an unsupported 3-cation-layer HfO2 (110) slab cleaved from the monoclinic P21/c phase (without adsorbed species) was studied in r2SCAN+rVV10 (remark: not checked against measurements; it may have no barrier to the lower form; only metastable), where its E_surf (mean of both faces) equals 2.2 J/m^2, its energy above the bulk monoclinic (P21/c) polymorph equals 1749.6 meV per cation, its excess energy over the most stable geometry identified for the same slab equals 121 meV per cation and its absolute value of the vacuum-level discontinuity across the film equals 0.11 eV.
Within PBEsol on r2SCAN+rVV10 geometries, a free-standing (011) film of 8 cation layers cut from monoclinic (P21/c) Hf0.5Zr0.5O2 (Hf and Zr in alternate planes, with 1 H2O taken up on each face per 38 Å² cell) (remark: the same calculation in r2SCAN+rVV10 missed its lab check) is found to have an E_surf (mean of both faces, relative to the crystal and free H2O at 0 K) of 0.7 J/m^2 and a reaction energy per H2O taken up by the bare film (negative if exothermic) of -2.075 eV.
Within one-shot HSE06 on r2SCAN+rVV10 orbitals and geometries, a freestanding ZrO2 membrane with (010) faces and 6 cation layers, derived from the polar oIII polymorph (Pca2_1) (c as the polar axis, unpassivated) (remark: not checked against measurements) is found to have an E_surf (mean of both faces) of 1.7 J/m^2, an energy above the bulk monoclinic (P21/c) polymorph of 550.0 meV per cation and a total energy of the corresponding bulk phase relative to the bulk m-phase (P21/c) of 62.4 meV per cation.